DFT results

- Sr3AlSb3 [Cmce], (100) face, terminated by 2 Sr over 2 Sb, from the bulk band edges: r2SCAN+rVV10 electron affinity 2.96 eV
- LiSbF4 [P213], (210) surface, ending in F over Sb: r²SCAN E − E_VBM of occupied surface states 0.54 eV, energy of the lowest unoccupied surface state below the CBM 0.73 eV, direction-averaged surface stress (tensile positive) 0.1 N/m
- TlUTe2Br [P2_1/m]: r2SCAN+rVV10 on-site magnetic moment m_U 2.01 μB, on-site magnetic moment m_Br -0.04 μB
- CoNi3Si8 [Pm-3m], dilute Ga solute: r²SCAN (remark: it replaces Si; with a chemical potential of -0.21 eV for the replaced atom) enthalpy of solution from the pure element -0.28 eV